Simulation summary

Q: What does r²SCAN+rVV10 give for monoclinic Ir2AsO5 (#14)?
A: The crystallographic density D_x is 10.74 g cm⁻³, the signed distance to the hull of all other phases (positive above) is 145 meV/atom, the E_coh is 4.97 eV per atom and the DOS at the Fermi level is 0.26 per eV per atom.

Q: What does r²SCAN+U give for CrOsO4 (I41md)?
A: The energetic preference for ferromagnetism over the lowest-lying alternative ordering is -54 meV per magnetic atom.

Q: What does DFT (r2SCAN) give for hexagonal InCr2C (#194)?
A: The shear elastic modulus is 84 GPa and the Young modulus is 204 GPa.

Task: estimate the r²SCAN+rVV10 result for Mg2(CH2O2N)(BO3) (Ama2).
Answer: shear elastic modulus 12 GPa and Young modulus 34 GPa

Task: estimate the hybrid DFT (HSE06) result for rhombohedral ordered GeTe0.75S0.25 (#160).
Answer: theoretical VBM–CBM gap 0.26 eV

Q: What does DFT (r2SCAN) give for orthorhombic MgY2O4 (#36)?
A: The magnetic moment is 0.00 μB/atom.

Q: What does r²SCAN+U give for MnF4 (Cmce)?
A: The theoretical VBM–CBM gap is 1.43 eV.

Q: What does DFT (r2SCAN) give for monoclinic RuGa2O5 (#12)?
A: The theoretical minimum vertical gap between the valence and conduction bands is 0.42 eV.

Q: What does hybrid DFT (HSE06) give for orthorhombic silicon monotelluride (#36)?
A: The theoretical minimum vertical gap between the valence and conduction bands is 1.08 eV.

Task: estimate the r²SCAN+rVV10 result for P2Se5 (P-1) (no spin).
Answer: ΔH_f 0.01 eV per atom

Task: estimate the DFT (r2SCAN) result for orthorhombic GaThSi (#74).
Answer: shear elastic modulus 51 GPa and Young modulus 132 GPa

Q: What does r²SCAN+rVV10 give for monoclinic In2CuLiTe4 (#7)?
A: The ΔH_f is -0.53 eV per atom.

Q: What does DFT (r2SCAN) give for tetragonal BaRb2I4 (#122)?
A: The crystallographic density D_x is 4.30 g cm⁻³, the signed distance to the hull of all other phases (positive above) is 11 meV/atom and the E_coh is 3.10 eV per atom.

Task: estimate the DFT (r2SCAN) result for Lu3O4 (P-1).
Answer: theoretical minimum vertical gap between the valence and conduction bands 0.53 eV

Task: estimate the r²SCAN+U result for monoclinic La2CuSe4O12 (#14).
Answer: theoretical minimum vertical gap between the valence and conduction bands 2.55 eV

Q: What does DFT (r2SCAN) give for cubic calcium chloride (#225)?
A: The relative energy of the rutile phase is -44 meV/atom.

Task: estimate the r²SCAN+rVV10 result for hexagonal Rh2MnO5H (#187).
Answer: crystallographic density D_x 6.43 g cm⁻³, signed distance to the hull of all other phases (positive above) 73 meV/atom and E_coh 4.79 eV per atom

Q: What does r²SCAN+rVV10 give for a (211) slab of tetragonal barium sulfate (#129)?
A: The surface energy per unit area is 0.31 J m⁻².

Task: estimate the r²SCAN+U result for CaNiIn2O5 (Pnma).
Answer: crystallographic density D_x 6.30 g cm⁻³ and signed distance to the hull of all other phases (positive above) 39 meV/atom

Task: estimate the DFT (r2SCAN) result for trigonal Gd3O4 (#164) (remark: the magnetic order is undecided).
Answer: magnetic moment 0.20 μB/atom

Q: What does hybrid DFT (HSE06) give for monoclinic AgTlF4 (#15)?
A: The theoretical VBM–CBM gap is 1.26 eV.

Task: estimate the hybrid DFT (HSE06) result for rhombohedral Ag6O7Se2 (#166).
Answer: theoretical VBM–CBM gap 2.45 eV

Task: estimate the DD-r²SCANH with spin-orbit coupling result for monoclinic ScSrSiBO6 (#14).
Answer: theoretical VBM–CBM gap 8.03 eV

Task: estimate the r²SCAN+rVV10 result for RuNF2 (P2/m).
Answer: cell volume per atom 12.0 Å^3/atom